formula & space group & system & theory & result \\
\hline
InRh2Y2 & C2/m & point defect Sc_Y, sublattice concentration 1/12 & HSE & average DOS within approximately ±0.4 eV of the Fermi level 0.480 states/eV per atom \\
Ni5AsTe2 & Fmmm & - & GAM & average DOS within approximately ±0.4 eV of the Fermi level 0.728 states/eV per atom \\
GdFeO3-type lanthanum titanium trioxide & - & point defect F_O (5-fold site), 8.33% F substitution & SG4 & average DOS within approximately ±0.4 eV of the Fermi level 0.525 states/eV per atom \\
Nb6SeS3 & Amm2 & - & rev-vdW-DF2 & average DOS within approximately ±0.4 eV of the Fermi level 0.549 states/eV per atom; energy of mixing ΔE_mix (reference states: Nb3Se2 and Nb3S2, both in space group I4/mmm) 3.283 meV per atom \\
ZnAu7 & Fm-3m & point defect In_Zn, sublattice concentration 1/4 & r²SCAN & average DOS within approximately ±0.4 eV of the Fermi level 0.301 states/eV per atom \\
Ni2La2GeSi & P4mm & neutral point defect Ni_Ge, 24-atom supercell & MVS & average DOS within approximately ±0.4 eV of the Fermi level 0.800 states/eV per atom \\
Ti3Se4 & P63/m & Mo substituting for Ti, 1 in 12 & GFN1-xTB (tight binding) & average DOS within approximately ±0.4 eV of the Fermi level 2.613 states/eV per atom \\
Hf3TiN4 & P4/mmm & - & vdW-DF2 & average DOS within approximately ±0.4 eV of the Fermi level 0.409 states/eV per atom \\